At the DFT-HSE06 level, a near-interfacial O_i defect in the SiO₂-on-4H-SiC(112̄0) structure (0.0 Å deep in the amorphous SiO₂ measured from interface #1, number of Si bonds 3 for charge +2 e and 2 for charge -2 e) (remark: one site in one model; shallow levels aren't counted; includes a wider rearrangement of the stack; the defect moves or rebonds away from this site; its depth differs with its charge) shows an equilibrium defect charge at E_F − E_V = 0, referenced to the 4H-SiC valence band of 2 e and a thermodynamically stable charge state with the Fermi level at the 4H-SiC CBM of -2 e.

At the DFT-r2SCAN level, V_C near the interface of Al₂O₃ on the 4H polytype of SiC, (0001) face (within the 4H-SiC layer, 1.4 Å from its Si-polar (0001) face adjoining Al₂O₃ at interface 1, site bonded to 4 Si) (remark: one site in one model; shallow levels aren't counted; the defect moves or rebonds away from this site) shows an equilibrium defect charge at E_F − E_V = 0, referenced to the 4H-SiC valence band of 2 e and a thermodynamically stable charge state with the Fermi level at the 4H-SiC CBM of -2 e.